1. Y-Ni-Sn compound Y2Ni2Sn [P2/m, No. 10]: MS-B86bl N(E) within ~0.4 eV of EF 0.672 states/eV per atom
2. ScCo4Al8 [Immm], Cd substituting for Al (next to 5 Al, 4 Co and 1 Sc), 1 in 16: r2SCAN cell parameter a 5.051 Å, b-axis length 8.388 Å, c 8.458 Å, ⟨d⟩ from the doped site to its 10 NNs 2.728 Å, ΔV/V (per-atom volumes) 1.546 %
3. Ga2SiS [I-42d], (110) surface, 7.8 Å film: BEEF-vdW conduction band minimum below the vacuum level 4.15 eV
4. Na5H4F [R-3m, No. 166], neutral Na self-interstitial (Na_{i}), 30-atom cell, from the pure elements: r2SCAN E_f 3.45 eV
5. Ba3AlSb2SO8 [P-1, No. 2], close pair: r²SCAN+SOC N(E) within ~0.4 eV of EF 0.090 states/eV per atom
6. Ir-In-Al compound Ir5InAl4 [P4/mmm, No. 123], (101)-oriented surface, 8.8 Å film: BLYP vacuum work function 3.39 eV
7. Mo2SSe2Te [R3m, No. 160], neutral S-on-Te antisite (STe), 24-atom cell: r²SCAN+rVV10 avg. 1NN radial relaxation around the defect (+ outward, − inward) -0.053 Å, maximum host-atom displacement Δr_max 0.055 Å
8. Rb2HfClBr5 [I4mm, No. 107]: optB86b-vdW calculated max. energy gap near EF 3.127 eV, calculated HOMO-LUMO energy gap ΔEHL 3.127 eV
9. Y4SiPTe2 [P2/m, No. 10]: PBEsol bulk modulus K 73 GPa
10. InAl3As2Sb2 [Cmm2, No. 35], neutral vacant As site (VAs), 32-atom cell, from the pure elements: r²SCAN+D3(BJ) E_f 3.67 eV
11. MgY2Cu2 [P4/mbm], (100) surface, 11.4 Å film: PBEsol (remark: doubtful) N(E) within ~0.2 eV of EF 0.832 states/eV per atom
12. Ba4TeSI2 [Cmmm]: SG4 N(E) within ~0.4 eV of EF 0.414 states/eV per atom
13. CaPbSn2Te2S2 [Imma, No. 74]: r2SCAN (remark: doubtful: the gap is so narrow that the bands may be inverted) directional harmonic mean hole mass ⟨1/mh*⟩⁻¹ 0.058 m_0
14. OsOCl2 [Immm, No. 71]: mBEEF N(E) within ~0.4 eV of EF 0.194 states/eV per atom
15. Mg-Sc-Ag compound MgSc4Ag5 [P4/mmm, No. 123], (110)-oriented surface, 9.4 Å film: HSE06 N(E) within ~0.2 eV of EF 0.666 states/eV per atom
16. Y-Sc compound YSc4 [I4/m, No. 87], (110)-oriented surface, 5.2 Å film: r2SCAN N(E) within ~0.2 eV of EF 2.357 states/eV per atom